formula & method & remark & rate constant k_hop(250 °C) per path, easiest direction [s⁻¹] & rate constant k_hop(400 °C) per path, easiest direction [s⁻¹] \\
\hline
Ni adatom on Ni(1 ML)/Cu(111), pseudomorphic & transition-state theory on r2SCAN+rVV10 with PBEsol's prefactor & not checked against measurements; the added element's arrangement is assumed; only a scale, as the barrier is under 3 kT & 1.5e+11 & 2.9e+11 \\